First-principles data

Lu-substituted m-phase Hf₀.₅Zr₀.₅O₂ (P21/c) with a Lu cation fraction of 18.8% and a compensating O-vacancy fraction of 4.69%, stress-free, one quasi-random Hf13Zr13Lu6O61 cell | r²SCAN (remark: not checked against measurements; the monoclinic phase is strongly distorted) | minimum pseudocubic lattice parameter 5.190 angstrom | length of the middle pseudocubic axis 5.195 angstrom | longest pseudocubic axis 5.334 angstrom
tetragonal (P42/nmc) Hf₀.₅Zr₀.₅O₂:Mg with Mg at a cation-site fraction of 6.25% and compensating V_O at an O-site fraction of 3.12%, clamped to the polar phase's (001) plane at 0% biaxial strain, in its own lowest orientation, one quasi-random Hf15Zr15Mg2O62 cell | PBEsol (remark: not checked against measurements; the tetragonal cell is distorted, and is tetragonal only on average) | minimum pseudocubic lattice parameter 5.040 angstrom | length of the middle pseudocubic axis 5.055 angstrom | longest pseudocubic axis 5.214 angstrom
polar orthorhombic (Pca21) HfO₂, clamped to the polar phase's (101) plane at 0% biaxial strain, in its own lowest orientation | r²SCAN+rVV10 (remark: not checked against measurements) | minimum pseudocubic lattice parameter 5.019 angstrom | length of the middle pseudocubic axis 5.043 angstrom | longest pseudocubic axis 5.231 angstrom
yttrium and cerium co-doped monoclinic HfO₂ (P21/c) on 12.5% and 6.25% of cation sites respectively, with 3.12% of O sites vacant for charge compensation, stress-free, one quasi-random Hf26Y4Ce2O62 cell | LDA | minimum pseudocubic lattice parameter 5.141 angstrom | length of the middle pseudocubic axis 5.158 angstrom | longest pseudocubic axis 5.293 angstrom
non-polar orthorhombic (Pbcn) HfO2 with Al on 12.5% of the cation sites and F on 6.25% of the anion sites, stress-free, one quasi-random Hf28Al4O60F4 cell | r²SCAN+rVV10 (remark: not checked against measurements) | minimum pseudocubic lattice parameter 4.861 angstrom | length of the middle pseudocubic axis 5.147 angstrom | longest pseudocubic axis 5.617 angstrom
antipolar orthorhombic Pbca Hf₀.₅Zr₀.₅O₂ with a gadolinium cation fraction of 6.25% and a compensating oxygen-vacancy concentration of 1.56% of O sites, clamped to the polar phase's (001) plane at -2% biaxial strain, in its own lowest orientation, one quasi-random Hf15Zr15Gd2O63 cell | r²SCAN (remark: not checked against measurements) | minimum pseudocubic lattice parameter 4.969 angstrom | length of the middle pseudocubic axis 5.178 angstrom | longest pseudocubic axis 5.278 angstrom
lanthanum and gallium co-doped monoclinic ZrO₂ (P21/c) on 6.25% and 6.25% of cation sites respectively, with 3.12% of O sites vacant for charge compensation, stress-free, one quasi-random Zr28La2Ga2O62 cell | r²SCAN+rVV10 (remark: not checked against measurements) | minimum pseudocubic lattice parameter 5.142 angstrom | length of the middle pseudocubic axis 5.218 angstrom | longest pseudocubic axis 5.313 angstrom
tetragonal (P42/nmc) HfO₂:Tb with Tb at a cation-site fraction of 12.5% and compensating V_O at an O-site fraction of 3.12%, stress-free, one quasi-random Hf28Tb4O62 cell | PBEsol (remark: not checked against measurements; the tetragonal cell is distorted, and is tetragonal only on average) | minimum pseudocubic lattice parameter 5.106 angstrom | length of the middle pseudocubic axis 5.108 angstrom | longest pseudocubic axis 5.127 angstrom
tetragonal (P42/nmc) Hf₀.₅Zr₀.₅O₂:Sr with Sr at a cation-site fraction of 6.25% and compensating V_O at an O-site fraction of 3.12%, clamped to the polar phase's (111) plane at 0% biaxial strain, in its own lowest orientation, one quasi-random Hf15Zr15Sr2O62 cell | r²SCAN+rVV10 (remark: not checked against measurements; the tetragonal cell is distorted, and is tetragonal only on average) | minimum pseudocubic lattice parameter 5.126 angstrom | length of the middle pseudocubic axis 5.140 angstrom | longest pseudocubic axis 5.153 angstrom
Sc+V co-substituted ZrO₂ with the tetragonal P42/nmc structure (cation-site fractions: 9.38% Sc, 9.38% V), stress-free, one quasi-random Zr26Sc3V3O64 cell | r²SCAN+rVV10 (remark: not checked against measurements) | minimum pseudocubic lattice parameter 5.050 angstrom | length of the middle pseudocubic axis 5.090 angstrom | longest pseudocubic axis 5.204 angstrom
Ta/N co-substituted tetragonal ZrO₂ of space group P42/nmc, with Ta on 12.5% of cation sites and N on 6.25% of anion sites, stress-free, one quasi-random Zr28Ta4O60N4 cell | r²SCAN+rVV10 (remark: not checked against measurements) | minimum pseudocubic lattice parameter 5.076 angstrom | length of the middle pseudocubic axis 5.080 angstrom | longest pseudocubic axis 5.239 angstrom
antipolar orthorhombic Pbca ZrO₂ with a strontium cation fraction of 3.12% and a compensating oxygen-vacancy concentration of 1.56% of O sites, clamped to the polar phase's (111) plane at -2% biaxial strain, in its own lowest orientation, one quasi-random Zr31SrO63 cell | r²SCAN (remark: not checked against measurements) | minimum pseudocubic lattice parameter 5.025 angstrom | length of the middle pseudocubic axis 5.092 angstrom | longest pseudocubic axis 5.246 angstrom